First-principles data

Compound, System, Method, Remark, Reaction enthalpy at 298 K [eV]
the reaction Ni(dmap)2(g) + CH3CH(CH3)OH(g) → Ni(s) + CH3C(CH3)O(g) + 2 HCN(g) + 2 CO(g) + 6 CH4(g), dmap: 1-dimethylamino-2-propoxide, ωB97M-V with measured sublimation enthalpies, this method missed its lab check, 1.07